r2SCAN+rVV10 gives Li4AgCl5 (C2/m) a magnetic moment of 0.00 μB per atom.
HSE06 gives Li2AuI3 (P-421m) a calculated band gap of 3.33 eV.
PBEsol, quasi-harmonic to first order predicts that tantalum phosphide (I41md) has a mean linear thermal expansion at 300 K by PBEsol of 5.1 10⁻⁶/K, a mean linear thermal expansion from 300 to 1000 K by PBEsol of 5.7 10⁻⁶/K and a mean Grüneisen parameter at 300 K by PBEsol of 1.43.
r²SCAN gives Sc2ZnSn (Fm-3m) a volume of 20.4 Å³ per atom.
r²SCAN gives Mg3CdTa2O9 (P3c1) a volume of 11.3 Å³ per atom.
anisotropic Eliashberg theory in PBEsol gives IrCuBe2 (Fm-3m) a superconducting temperature by anisotropic Eliashberg theory of 0.0 K.
r²SCAN gives Rb2TlPb3F9 (P31m) a magnetic moment of 0.00 μB per atom.
r2SCAN+rVV10 predicts that Rb2Au3SiAs (R3m) has a formation energy of -0.35 eV per atom.
LDA gives Ti2NbAu (P42/mmc) a magnetic moment of 0.00 μB per atom.
r²SCAN predicts that La2CBr (R-3m) has a formation energy of -1.11 eV per atom.
r2SCAN+rVV10 predicts that Ag3IrNb2S6 (R-3m) has a calculated band gap of 0.30 eV.
r2SCAN+rVV10 gives AgTe2 (P-3m1) a formation energy of 0.01 eV per atom.
HSE06 predicts that lead chloride iodide (Pnma) has a calculated band gap of 3.54 eV.
PBEsol gives MgPd2In (Fm-3m) a volume of 16.3 Å³ per atom.
r2SCANh predicts that VOBrCl (C2) has a band gap by r2SCANh of 2.62 eV and an excess of the least direct gap over the band gap by r2SCANh of 0.00 eV.
r²SCAN predicts that LiSbTe2 (R-3m) has a magnetic moment of 0.00 μB per atom.